TiTaGe₂Si₂ (space group F222) | PET-OMAD-S (machine-learned potential) | lowest zone-center optical phonon frequency (negative if imaginary) 132.6 cm-1
ordered Hf₀.₅Zr₀.₅GeO₄ (space group I4̄), (001) plane strained biaxially by -3%, remaining dimensions unchanged | r2SCAN | half-trace of the in-plane stress tensor (compression negative) -21.24 GPa